Simulation summary

At the HSE06 level, monoclinic Si₃C₄ (C2/m) (remark: doubtful: it includes the strain energy of another functional's geometry) shows an energy of formation of 0.1 eV per atom.

At the RPA@PBEsol level, cubic CuFe₂Si (Fm-3m) (remark: doubtful: it includes the strain energy of another functional's geometry) shows an energy of formation of 0.0 eV per atom.

According to SevenNet-0 (machine-learned potential), monoclinic Fe₆Al₂GaB₆ (C2/m) has an energy of formation of -0.4 eV per atom.

At the SOGGA11 level, tetragonal RbCuC₂ (P4/mmm) (remark: doubtful: it relaxed to a cell whose proportions differ from the given one's by over 8%) shows an energy of formation of 0.3 eV per atom.